{"compound": "4H-SiC", "space_group": "P63mc", "system": "Er on Si's site, 4H polytype, quasi-cubic (k) Si site, charge -1, no free-carrier scattering, 1e20 defects/cm³, 300 K, relaxation-time approximation", "method": "r2SCAN + T-matrix and Boltzmann transport", "remark": "this method missed its lab check on dopants that give free carriers; the defect's scattering is probably a little low", "ν at 50% cumulative κL [THz]": 5.8, "phonon MFP Λ at κ_cum/κL = 50% [nm]": 86}
{"compound": "one Cl atom replacing one O atom in a-InGaZnO₄ at a reduced density of 5.24 g/cm³", "system": "in place of an O atom that had two Ga neighbors at 1.82 and 1.89 Å and one Zn neighbor at 2.03 Å", "method": "HSE06", "remark": "a learned potential made the glass; not checked against measurements; one site in one model", "(-/+) CTL below the CBM [eV]": -0.27}
{"compound": "(210) surface of brookite (Pbca) TiO2", "system": "long axis a, with water at a chemical potential of -1.0 eV from a free molecule's energy at 0 K, lowest termination found", "method": "r2SCAN+rVV10", "remark": "not checked against measurements", "surface energy [J/m²]": 1.13, "water coverage [H2O per nm²]": 0}
{"compound": "hydroxylated α-cristobalite SiO₂(101) with 4.9 single silanols per nm²", "system": "reaction O-MoCl4* + BEt3 → O-MoEtCl3* + BEt2Cl (ligand swap with a co-reactant; following O-H* + MoCl5 → O-MoCl4* + HCl; the grafted Mo is bonded to one O of the surface), 1.63 nm² surface cell", "method": "r2SCAN+rVV10", "remark": "not checked against measurements", "Ea from the adsorbed state [eV]": 0.62, "energy of the transition state above the separated reactants [eV]": 0.19, "reverse barrier from the adsorbed products [eV]": 0.58, "effective energy barrier including the desorption step (largest climb from any state to any later state) [eV]": 0.62}
{"compound": "Ti-substituted HfO₂ with the tetragonal P42/nmc structure and an Ti cation fraction of 6.25%", "system": "in-plane cell vectors of the polar phase's (111) plane scaled by +3% biaxial strain, own orientation of lowest energy, one special quasi-random Hf₃₀Ti₂O₆₄ cell", "method": "r2SCAN", "remark": "not checked against measurements; the tetragonal cell is distorted, and is tetragonal only on average", "shortest edge length of the pseudo-cubic unit cell [angstrom]": 5.067, "intermediate pseudocubic lattice parameter [angstrom]": 5.105, "longest pseudocubic lattice parameter [angstrom]": 5.254}
{"compound": "silicon (100) surface in the 2×1 reconstruction with one chlorine atom at each end of every dimer", "system": "etch step (*Si)2(*SiCl)SiCl + HCl(g) → (*Si)2SiCl2 + *SiHCl (HCl breaking the Si-Si dimer bond; doped with P; P in place of a subsurface Si, two bonds from the site), 1.18 nm² surface cell", "method": "r2SCAN+rVV10", "remark": "not checked against measurements; a state is metallic, and so sensitive to the k-mesh; for very heavy doping, and the dopant's effect is uncertain by about 0.1 eV", "ΔE (separated reactants → product) [eV]": -0.02}
{"compound": "a-In₂O₃", "system": "O atom (bonded to 4 In; 2.87 Å from the defect) at interstitial H (charge -1; as H on metal; nearest metals In at 1.8 Å, In at 2.0 Å, In at 3.1 Å, In at 3.4 Å and In at 3.4 Å)", "method": "LAK on r2SCAN geometries", "remark": "such values missed their lab check; a learned potential made the glass; usually not the lowest form at this charge; includes a lasting rearrangement of the glass", "¹⁷O quadrupolar coupling constant C_Q [MHz]": 2.66}
{"compound": "N on C's site with added H near the interface of SiO2 on 4H-SiC(11-20)", "system": "2.4 Å into the 4H-SiC from interface 1", "method": "r2SCAN", "remark": "one site in one model; the passivant doesn't stay bonded at the defect; not checked against measurements", "binding energy (positive if bound) relative to interstitial H 6.8 Å into the 4H-SiC (Fermi level at the VBM of 4H-SiC) [eV]": 0.69, "binding energy (positive if bound) relative to interstitial H 6.8 Å into the 4H-SiC (Fermi level at mid-gap of 4H-SiC) [eV]": 3.04, "binding energy (positive if bound) relative to interstitial H 6.8 Å into the 4H-SiC (Fermi level at the CBM of 4H-SiC) [eV]": 0.94}
{"compound": "removal of one neutral iodine atom from gaseous CClI₂⁻ to leave CClI⁻", "method": "ωB97M-V//ωB97X-D3(BJ)", "remark": "not checked against measurements", "dissociation energy at 0 K [eV]": 2.06}
{"compound": "gas-phase dissociative ionization e⁻ + Ir(CNMe) → Ir⁺ + CNMe + 2 e⁻", "system": "CNMe: methyl isocyanide", "method": "B2GP-PLYP-D3(BJ)//ωB97X-D3(BJ)", "remark": "not checked against measurements; a ground state's spin is unsure", "thermochemical threshold Eth(0 K) [eV]": 11.78}
{"compound": "wurtzite AlN", "space_group": "P63mc", "system": "vacancy of N, net spin 1 μB at charge 0 and 0 μB at charge -1", "method": "DD-r2SCAN", "remark": "the spin is unsure; a lower electronic state was found; such values missed their lab check", "emission bandwidth at 0 K for hole capture by a center of charge -1 [eV]": 0.57}
{"compound": "the gas-phase reaction [Be(NH2)2]2 → 2 Be(NH2)2", "method": "ωB97M-V//PBE0-D3(BJ)", "remark": "not checked against measurements", "ΔH_diss(298 K) [kJ/mol]": 198.1, "Gibbs free energy change of the reaction at 298 K and 1 bar [kJ/mol]": 147, "Gibbs free energy change of the reaction at 500 K and 1 bar [kJ/mol]": 112, "Gibbs free energy change of the reaction at 700 K and 1 bar [kJ/mol]": 76}
{"compound": "gas-phase ion-pair formation e⁻ + InMe2(NEt2) → InMe2⁻ + NEt2⁺ (rearranged) + e⁻", "method": "ωB97M-V//ωB97X-D3(BJ)", "remark": "not checked against measurements", "thermochemical threshold Eth(0 K) [eV]": 6.52}
{"compound": "gaseous CrS3⁺", "system": "doublet, rearranged, cation of: chromium trisulfide", "method": "ωB97X-D3(BJ)", "q_Hirshfeld(Cr) [e]": 0.63, "minimum Hirshfeld charge on a single S atom [e]": 0.10, "highest Hirshfeld charge on any S atom [e]": 0.14, "integrated spin density on the Cr atom (Hirshfeld partitioning)": 3.35, "lowest Hirshfeld spin population on a single S atom": -1.25, "maximum Hirshfeld net spin (α − β) at any one sulfur centre": -0.53}
{"compound": "a free-standing (110) film of 8 cation layers cut from polar orthorhombic (Pca21) ZrO2", "system": "polar axis c, with 3 HF taken up on each face per 37 Å² cell", "method": "PBEsol on r2SCAN+rVV10 geometries", "remark": "not checked against measurements; sensitive to the arrangement of H", "magnitude of the vacuum potential step across the slab [eV]": 0.01}
{"compound": "amorphous indium gallium zinc oxide with an atomic ratio of In:Ga:Zn = 2:2:1", "system": "O atom (bonded to 4 In; 4.00 Å from the defect) at interstitial H (charge -1; as a hydroxyl; nearest metals Zn at 2.4 Å, In at 2.7 Å, In at 2.8 Å, Ga at 2.9 Å and In at 3.1 Å)", "method": "r2SCAN", "remark": "such values missed their lab check; a learned potential made the glass; metals trap two of the electrons, and in HSE06 such forms are almost never as stable as charge +1", "¹⁷O quadrupolar coupling constant C_Q [MHz]": 2.22, "ηQ": 0.61}